DFT results

At the DFT-LDA level, a Co atom occupying a Pd lattice site (CoPd) (next to 2 Al, 7 Pd and 4 Sc) in Al1 Pd5 Sc2 (Pbam, #55) (1-in-20 replacement) (remark: doubtful: it includes the strain energy of another functional's geometry) shows a substitution energy of 0.91 eV.